First-principles data

r²SCAN predicts that Pd8PtBi2 [Immm, orthorhombic] has a 6p orbital population per Bi atom (occupied states) of 3.0 and an occupied Bi 6p band centre relative to EF of -4.13 eV. r2SCAN+rVV10 predicts that Pb5SnBr12 [C2/m] has a 6s orbital population per Pb atom (occupied states) of 2.0, a DOS-weighted average of E − E_VBM over occupied Pb 6s states of -6.84 eV, a 6p orbital population per Pb atom (occupied states) of 1.4, a 5s orbital population per Sn atom (occupied states) of 2.0, a DOS-weighted average of E − E_VBM over occupied Sn 5s states of -4.76 eV and a 5p orbital population per Sn atom (occupied states) of 1.4. r²SCAN gives Sc4PdAu2Zn [R-3m, rhombohedral] a 3d orbital population per Zn atom (occupied states) of 9.9 and an occupied Zn 3d band centre relative to EF of -7.37 eV. r²SCAN gives Sc3PdAl12 [P4/mmm, tetragonal] a 3d orbital population per Sc atom (occupied states) of 2.2, an occupied Sc 3d band centre relative to EF of -2.10 eV, a 4d orbital population per Pd atom (occupied states) of 9.3, an occupied Pd 4d band centre relative to EF of -4.32 eV, a 3p orbital population per Al atom (occupied states) of 2.2 and an occupied Al 3p band centre relative to EF of -3.90 eV. r²SCAN predicts that Sr2Pt3ZnSn4 [P-4m2, tetragonal] has a 5d orbital population per Pt atom (occupied states) of 9.2, an occupied Pt 5d band centre relative to EF of -3.42 eV, a 3d orbital population per Zn atom (occupied states) of 10, an occupied Zn 3d band centre relative to EF of -7.58 eV, a 5s orbital population per Sn atom (occupied states) of 1.5 and an occupied Sn 5s band centre relative to EF of -7.70 eV. r²SCAN predicts that Ti2Rh2Sn [P4/mbm, tetragonal] has a 5p orbital population per Sn atom (occupied states) of 2.9 and an occupied Sn 5p band centre relative to EF of -3.65 eV. r²SCAN predicts that Ag3GeF9 [C2/c, monoclinic] has a 4d orbital population per Ag atom (occupied states) of 9.5, a DOS-weighted average of E − E_VBM over occupied Ag 4d states of -2.05 eV, a 4s orbital population per Ge atom (occupied states) of 0.5, a DOS-weighted average of E − E_VBM over occupied Ge 4s states of -9.15 eV, a 4p orbital population per Ge atom (occupied states) of 0.7 and a DOS-weighted average of E − E_VBM over occupied Ge 4p states of -6.35 eV. r²SCAN gives Y3Mg3CuAgAu [P-6, hexagonal] a 5d orbital population per Au atom (occupied states) of 9.6 and an occupied Au 5d band centre relative to EF of -5.21 eV. r²SCAN predicts that GdVO4 [I41/amd] has a 2p orbital population per O atom (occupied states) of 4.8 and a DOS-weighted average of E − E_VBM over occupied O 2p states of -1.88 eV. r2SCAN+U gives Fe7O2F14 [P-1] a 3d orbital population per Fe atom (occupied states) of 5.8, a DOS-weighted average of E − E_VBM over occupied Fe 3d states of -5.64 eV, a 2p orbital population per O atom (occupied states) of 5.1, a DOS-weighted average of E − E_VBM over occupied O 2p states of -3.66 eV, a 2p orbital population per F atom (occupied states) of 5.7 and a DOS-weighted average of E − E_VBM over occupied F 2p states of -5.29 eV. r²SCAN gives Nb3Cr3C [Fd-3m] a 4d orbital population per Nb atom (occupied states) of 4.1, an occupied Nb 4d band centre relative to EF of -2.55 eV, a 3d orbital population per Cr atom (occupied states) of 5.1, an occupied Cr 3d band centre relative to EF of -1.92 eV, a 2p orbital population per C atom (occupied states) of 3.2 and an occupied C 2p band centre relative to EF of -4.13 eV. r²SCAN predicts that Hf2Cr3Fe [C2/m, monoclinic] has a 5d orbital population per Hf atom (occupied states) of 3.1, an occupied Hf 5d band centre relative to EF of -1.84 eV, a 3d orbital population per Cr atom (occupied states) of 5.1, an occupied Cr 3d band centre relative to EF of -1.80 eV, a 3d orbital population per Fe atom (occupied states) of 6.7 and an occupied Fe 3d band centre relative to EF of -2.28 eV. r²SCAN predicts that MgIn4Sn5 [P4/mmm] has a 5s orbital population per In atom (occupied states) of 1.4, an occupied In 5s band centre relative to EF of -4.53 eV, a 5p orbital population per In atom (occupied states) of 1.7, an occupied In 5p band centre relative to EF of -4.00 eV, a 5s orbital population per Sn atom (occupied states) of 1.6 and an occupied Sn 5s band centre relative to EF of -6.62 eV. r²SCAN predicts that CuIn4 [I4/mmm, tetragonal] has a 3d orbital population per Cu atom (occupied states) of 9.7, an occupied Cu 3d band centre relative to EF of -3.59 eV, a 5s orbital population per In atom (occupied states) of 1.2, an occupied In 5s band centre relative to EF of -5.35 eV, a 5p orbital population per In atom (occupied states) of 2.0 and an occupied In 5p band centre relative to EF of -3.16 eV. r²SCAN gives delafossite CuScO2 [R-3m, rhombohedral] a 3d orbital population per Cu atom (occupied states) of 9.6, a DOS-weighted average of E − E_VBM over occupied Cu 3d states of -1.26 eV, a 3d orbital population per Sc atom (occupied states) of 1.2, a DOS-weighted average of E − E_VBM over occupied Sc 3d states of -4.35 eV, a 2p orbital population per O atom (occupied states) of 5.1 and a DOS-weighted average of E − E_VBM over occupied O 2p states of -4.22 eV. r2SCAN+U predicts that Ni5O8 [R-3m, rhombohedral] has a 3d orbital population per Ni atom (occupied states) of 8.1, a DOS-weighted average of E − E_VBM over occupied Ni 3d states of -3.43 eV, a 2p orbital population per O atom (occupied states) of 4.9 and a DOS-weighted average of E − E_VBM over occupied O 2p states of -3.55 eV. r2SCAN+U+rVV10 predicts that NiSeO3 [C2/m, monoclinic] has a 3d orbital population per Ni atom (occupied states) of 8.2, a DOS-weighted average of E − E_VBM over occupied Ni 3d states of -2.79 eV, a 4p orbital population per Se atom (occupied states) of 2.1, a DOS-weighted average of E − E_VBM over occupied Se 4p states of -5.13 eV, a 2p orbital population per O atom (occupied states) of 5.0 and a DOS-weighted average of E − E_VBM over occupied O 2p states of -3.25 eV. r²SCAN predicts that VPt6Ga [P4/mmm] has a 4p orbital population per Ga atom (occupied states) of 2.2 and an occupied Ga 4p band centre relative to EF of -5.03 eV. r²SCAN predicts that Pt6CuZn3 [P2_1/m, monoclinic] has a 5d orbital population per Pt atom (occupied states) of 9.2, an occupied Pt 5d band centre relative to EF of -3.15 eV, a 3d orbital population per Cu atom (occupied states) of 9.7, an occupied Cu 3d band centre relative to EF of -2.36 eV, a 3d orbital population per Zn atom (occupied states) of 10 and an occupied Zn 3d band centre relative to EF of -7.22 eV. r2SCAN+U predicts that Mn5Cr4O12 [P-1, triclinic] has a 3d orbital population per Mn atom (occupied states) of 5.1, a DOS-weighted average of E − E_VBM over occupied Mn 3d states of -3.40 eV, a 3d orbital population per Cr atom (occupied states) of 4.1, a DOS-weighted average of E − E_VBM over occupied Cr 3d states of -2.87 eV, a 2p orbital population per O atom (occupied states) of 5.1 and a DOS-weighted average of E − E_VBM over occupied O 2p states of -4.42 eV. r2SCAN+rVV10 predicts that C12H40As2Mn3N8S8 [P-1, triclinic] has a 3p orbital population per S atom (occupied states) of 4.7 and a DOS-weighted average of E − E_VBM over occupied S 3p states of -2.83 eV. r2SCAN+rVV10 predicts that C12H9BrN2O [P-1] has a 2p orbital population per C atom (occupied states) of 2.7, a DOS-weighted average of E − E_VBM over occupied C 2p states of -5.17 eV, a 1s orbital population per H atom (occupied states) of 0.7, a DOS-weighted average of E − E_VBM over occupied H 1s states of -6.30 eV, a 2p orbital population per O atom (occupied states) of 4.7 and a DOS-weighted average of E − E_VBM over occupied O 2p states of -3.22 eV. r²SCAN gives Zr2TiNi2Pd2As4 [Pm, monoclinic] a 4d orbital population per Zr atom (occupied states) of 3.1, an occupied Zr 4d band centre relative to EF of -3.01 eV, a 3d orbital population per Ti atom (occupied states) of 2.9, an occupied Ti 3d band centre relative to EF of -2.16 eV, a 3d orbital population per Ni atom (occupied states) of 8.9 and an occupied Ni 3d band centre relative to EF of -2.21 eV. r²SCAN predicts that ZrTi4N2 [R-3m] has a 4d orbital population per Zr atom (occupied states) of 3.2, an occupied Zr 4d band centre relative to EF of -1.28 eV, a 3d orbital population per Ti atom (occupied states) of 2.7, an occupied Ti 3d band centre relative to EF of -2.12 eV, a 2p orbital population per N atom (occupied states) of 4.1 and an occupied N 2p band centre relative to EF of -5.46 eV. r2SCAN+rVV10 predicts that ordered KI0.25Br0.5Cl0.25 [Imma, orthorhombic] has a 3p orbital population per K atom (occupied states) of 6.0, a DOS-weighted average of E − E_VBM over occupied K 3p states of -11.95 eV, a 5p orbital population per I atom (occupied states) of 5.7, a DOS-weighted average of E − E_VBM over occupied I 5p states of -0.49 eV, a 4p orbital population per Br atom (occupied states) of 5.8 and a DOS-weighted average of E − E_VBM over occupied Br 4p states of -0.98 eV. r2SCAN+U predicts that SrMn(SeO3)2 [P2_1/c, monoclinic] has a 3d orbital population per Mn atom (occupied states) of 5.2, a DOS-weighted average of E − E_VBM over occupied Mn 3d states of -2.12 eV, a 4p orbital population per Se atom (occupied states) of 2.1, a DOS-weighted average of E − E_VBM over occupied Se 4p states of -5.45 eV, a 2p orbital population per O atom (occupied states) of 5.0 and a DOS-weighted average of E − E_VBM over occupied O 2p states of -3.37 eV. r²SCAN predicts that MoMnP [P2_1/m, monoclinic] has a 4d orbital population per Mo atom (occupied states) of 5.5, an occupied Mo 4d band centre relative to EF of -3.17 eV, a 3d orbital population per Mn atom (occupied states) of 5.9, an occupied Mn 3d band centre relative to EF of -2.62 eV, a 3p orbital population per P atom (occupied states) of 3.6 and an occupied P 3p band centre relative to EF of -5.74 eV. r²SCAN gives YPd3Zn2 [P63/mmc] a 4d orbital population per Y atom (occupied states) of 2.0, an occupied Y 4d band centre relative to EF of -2.75 eV, a 4d orbital population per Pd atom (occupied states) of 9.5, an occupied Pd 4d band centre relative to EF of -3.28 eV, a 3d orbital population per Zn atom (occupied states) of 10 and an occupied Zn 3d band centre relative to EF of -7.36 eV. r2SCAN+rVV10 predicts that BaAt3 [P2_1/m, monoclinic] has a 5p orbital population per Ba atom (occupied states) of 6.0, an occupied Ba 5p band centre relative to EF of -13.47 eV, a 6p orbital population per At atom (occupied states) of 5.5 and an occupied At 6p band centre relative to EF of -2.36 eV. r²SCAN predicts that Zr4Ta3 [P6/mmm, hexagonal] has a 4d orbital population per Zr atom (occupied states) of 3.0, an occupied Zr 4d band centre relative to EF of -1.16 eV, a 5d orbital population per Ta atom (occupied states) of 4.1 and an occupied Ta 5d band centre relative to EF of -1.44 eV. r²SCAN predicts that Sr2Rh3ZnSb4 [P-4m2, tetragonal] has a 5p orbital population per Sb atom (occupied states) of 3.8 and an occupied Sb 5p band centre relative to EF of -3.51 eV. r²SCAN gives CaYPd2In4 [Amm2, orthorhombic] a 5p orbital population per In atom (occupied states) of 2.3 and an occupied In 5p band centre relative to EF of -2.71 eV.